NaNiIO₆ (P312) by derived from AMSET without the carriers' screening of phonons (r2SCAN's bands fitted to HSE06's, with spin-orbit coupling), and from the phonons' Boltzmann equation (r2SCAN+U) → figure of merit zT at 600 K and optimal electron doping, with κl scaled from its 300 K value 0.024
SrBi₃Fe₃TiO₁₂ (R3) by r2SCAN+U → incompressibility 117 GPa